DFT results

clean Si(001)-2×1, band of the bend of GeH bonded to three Si (2 modes per cell) at the reacting site after the step AsH3(g) → AsH2* + H* (at neighbouring atoms of two dimers in one row (bare Ge and bare Ge)), 2.4 nm² cell by r2SCAN+rVV10 (remark: not checked against measurements; this method's intensities are noisy on Si and Ge, and weak ones by twofold or more; the product may have lower forms) -> surface-normal component of the infrared intensity per cell 0.0 km/mol
(101) surface of α-cristobalite SiO2 with 4.9 Q³ silanols/nm², band of the bend of OH bonded to Mo (mixed with the bend of OH bonded to Si; one mode per cell) at the reacting site after the step O-MoCl4* + H2O → O-MoCl3(OH)* + HCl (earlier: MoCl5 binds at O-H and loses Cl as HCl), 1.6 nm² per periodic cell by r2SCAN+rVV10 (remark: not checked against measurements; the product may have lower forms) -> surface-normal component of the infrared intensity per cell 30 km/mol